Simulation summary

According to r2SCAN, oxygen vacancy near the a-Al2O3/a-InGaZn4O7 interface (0.2 Å into the a-Al2O3 from interface 1) (remark: one site in one model; shallow levels aren't counted; a nearby site is lower; a lower state of another sort isn't counted; a lower structure may be missing) has a stable charge across the gap of amorphous InGaZn4O7 of 2 e.

At the r2SCAN level, an O vacancy with added F near the interface of amorphous HfO2 on amorphous InGaZn4O7 (2.7 Å into the amorphous InGaZn4O7 from interface 1) (remark: one site in one model; shallow levels aren't counted) shows a stable charge across the gap of amorphous InGaZn4O7 of 1 e.